DFT results

r²SCAN run on tetragonal AlV2O4 (#141), (001) slab, Al-terminated, with V2O4 beneath and, on the other side, V2O4-terminated, with Al beneath finished: average surface formation energy = 1.96 J m-2, average isotropic surface stress (positive = tensile) = 1.3 N/m